DFT results

fcc Co(001) surface, 15.6 Å thin film by PBEsol → E$_{surf}$ 2.97 J/m^2 [experiment: Co (Fm-3m): mean surface energy 2.282 J/m² (high temperature, near melting point)]
HgCdS$_2$(11-20) surface (R3m), 6.2 Å thin film by PBEsol → E$_{surf}$ 0.36 J/m^2
rock-salt NaF(001) surface, 11.3 Å thin film by PET-MAD-S 1.6 (machine-learned potential) → E$_{surf}$ 0.38 J/m^2
Al$_2$In$_3$As$_4$Sb(010) surface (Cm), 8.5 Å thin film by PBE (remark: doubtful: it includes the strain energy of another functional's geometry) → E$_{surf}$ 0.48 J/m^2
Cu$_2$Ni(111) surface (Fm-3m), 9.5 Å thin film by SevenNet-l3i5 (machine-learned potential) → E$_{surf}$ 1.07 J/m^2
FePd (R-3m), (11-20) surface, 9.3 Å film by MEAM (force field) → E$_{surf}$ 2.02 J/m^2
CoPt (R-3m), (11-20) surface, 9.3 Å film by PBEsol (remark: doubtful: it includes the strain energy of another functional's geometry) → E$_{surf}$ 2.62 J/m^2
MgO (Fm-3m), (110) surface, 17.9 Å film by SevenNet-l3i5 (machine-learned potential) → E$_{surf}$ 2.03 J/m^2 [experiment: MgO (Fm-3m): mean surface energy 1 J/m² (298 K, in vacuum or inert gas)]
AlGa$_2$As$_3$(010) surface (Imm2), 12.1 Å thin film by PBE (remark: doubtful: it includes the strain energy of another functional's geometry) → E$_{surf}$ 0.55 J/m^2
MgSn2O3 (P21/m), (010) surface, 6.0 Å film by PBEsol (remark: doubtful: it includes the strain energy of another functional's geometry) → E$_{surf}$ 0.58 J/m^2
Al$_2$GaIn$_2$P$_5$(11-20) surface (R3m), 8.0 Å thin film by r2SCAN+SOC (remark: doubtful: it includes the strain energy of another functional's geometry) → E$_{surf}$ 0.80 J/m^2
Cd$_2$SeTe(11-20) surface (P3m1), 6.7 Å thin film by PBEsol → E$_{surf}$ 0.26 J/m^2
Fe3Ni2 (C2/m), (110) surface, 3.7 Å film by PBEsol → E$_{surf}$ 2.75 J/m^2
SrYCoO4 (I4mm), (100) surface, 7.4 Å film by r2SCAN+rVV10 (remark: doubtful: it includes the strain energy of another functional's geometry) → E$_{surf}$ 1.55 J/m^2
h-Al$_2$Ti(100) surface, 3.9 Å thin film by r2SCAN+D3(BJ)-ATM → E$_{surf}$ 2.06 J/m^2
CoB(001) surface (Pnma), 7.8 Å thin film by revPBE (remark: doubtful: it includes the strain energy of another functional's geometry) → E$_{surf}$ 3.30 J/m^2
trigonal Te (P3121), (0001) surface, 13.9 Å film by LDA → E$_{surf}$ 0.71 J/m^2
ZnCdSSe(11-20) surface (R3m), 6.1 Å thin film by MACE-MPA-0 (machine-learned potential) → E$_{surf}$ 0.26 J/m^2
SnMg$_2$O$_4$(100) surface (Pbam), 5.2 Å thin film by PBEsol+D3 (remark: doubtful: it includes the strain energy of another functional's geometry) → E$_{surf}$ 1.90 J/m^2
rock-salt AgCl (Fm-3m), (001) surface, 16.8 Å film by PBEsol (remark: doubtful: it includes the strain energy of another functional's geometry) → E$_{surf}$ 0.25 J/m^2
WC-type TaC(11-20) surface (P-6m2), 9.1 Å thin film by RPBE (remark: doubtful: it includes the strain energy of another functional's geometry) → E$_{surf}$ 2.56 J/m^2 [experiment: TaC (phase not stated): mean surface energy 1.29 J/m² (1373 K)]
B20 NiSi(001) surface, 6.7 Å thin film by PW91 → E$_{surf}$ 0.99 J/m^2
PtGe2 (Pnnm), (010) surface, 9.3 Å film by LDA (remark: doubtful: it includes the strain energy of another functional's geometry) → E$_{surf}$ 1.42 J/m^2
TaSiC$_2$(11-20) surface (R3m), 4.8 Å thin film by PET-MAD-S 1.6 (machine-learned potential) → E$_{surf}$ 2.22 J/m^2
Si$_2$GeN$_4$(010) surface (P2$_1$/m), 7.4 Å thin film by PBEsol → E$_{surf}$ 2.62 J/m^2
Al$_2$CuRu(110) surface (Cmme), 6.4 Å thin film by PBEsol → E$_{surf}$ 1.85 J/m^2
SiO2 (Cc), (010) surface, 13.1 Å film by LDA (remark: doubtful: it includes the strain energy of another functional's geometry) → E$_{surf}$ 2.02 J/m^2 [experiment: SiO2 (amorphous): mean surface energy 0.27 J/m² (surface enthalpy)]
Y$_2$Ca$_2$CAs$_2$(11-20) surface (P-6m2), 4.2 Å thin film by PBEsol → E$_{surf}$ 0.71 J/m^2
CoIn$_2$Na$_3$O$_6$(010) surface (C2/m), 14.1 Å thin film by PET-MAD-S 1.6 (machine-learned potential) → E$_{surf}$ 1.51 J/m^2
rock-salt TiN(001) surface, 10.6 Å thin film by PBEsol (remark: doubtful: it includes the strain energy of another functional's geometry) → E$_{surf}$ 1.57 J/m^2
Co2C (Pnnm), (001) surface, 5.7 Å film by RPBE (remark: doubtful: it includes the strain energy of another functional's geometry) → E$_{surf}$ 3.09 J/m^2
Sn$_2$Ti$_3$Sb$_2$(110) surface (C2/m), 8.0 Å thin film by PET-OMat-S (machine-learned potential) → E$_{surf}$ 0.75 J/m^2